Crystal & Symmetry & Case & Theory & Remark & Vacuum work function [eV] \\
\hline
La$_5$As$_4$Bi & No. 166 & (11-20) facet, thickness t = 6.5 Å & DFT-r2SCAN & - & 3.39 \\
IrCo & - & (010)-cut slab, thickness ≈ 8 Å, indexed as {0001} in the underlying hexagonal cell, Ni substituted for the outermost Co & DFT-PBEsol & - & 5.46 \\
MgRuIrGe & F-43m & (110) surface, 8.5 Å film & DFT-r2SCAN & - & 4.44 \\
CaCoNiSi$_2$ & No. 119 & (100) facet, thickness t = 7.7 Å & rMS-RPBEl & doubtful: the cells may differ in a second way, such as a distortion that only some of them made, so their differences needn't come from the stated change & 3.98 \\
Pd2SeS3 & P21 & (100) surface, 17.3 Å film & rev-vdW-DF2 & - & 4.82 \\
Sr$_2$Pt$_2$Pd$_2$P$_3$ & No. 119 & (100) facet, thickness t = 6.3 Å & DFT-PBEsol & - & 3.98 \\
IrRh$_3$ & - & (111)-cut slab, ~11 Å thick, outermost Ir replaced by Pt & vdW-DF3-opt2 & - & 5.57 \\
ScAg$_3$Zn$_2$ & No. 194 & (10-10) facet, thickness t = 7.7 Å & r²SCAN+D3(BJ)-ATM & - & 4.22 \\
Fe4PdNi5 & Pmmm & (110) surface, 4.1 Å film & PBEsol+SOC & - & 4.98 \\
Sc3Ru2Al & P4/mmm & (101) surface, 12.3 Å film & rev-vdW-DF2 & - & 3.96 \\
Mg5Rh4In & P4/mmm & (110) surface, 6.6 Å film & DFT-HSE06 & - & 4.27 \\
CaZr$_5$N$_6$ & - & (010)-cut slab, approx. thickness: 15 Å, orientation: {110} (parent cubic basis) & MS-B86bl & - & 2.45 \\